Simulation summary

The Ga(Al)-C(N) associate in w-aluminum nitride (charge 0, spin 1/2, about C1 symmetry, nucleus: Al with 3 N at 1.87 to 1.92 Å and 1 C at 1.95 Å, 1.95 Å from the atom with the most spin) was studied in DFT-HSE06 (remark: the isotropic part lacks core polarization), where its principal ²⁷Al hyperfine value (smallest in size) equals -8.49 MHz, its principal ²⁷Al hyperfine value (middle in size) equals -9.80 MHz and its principal ²⁷Al hyperfine value (largest in size) equals 11.6 MHz.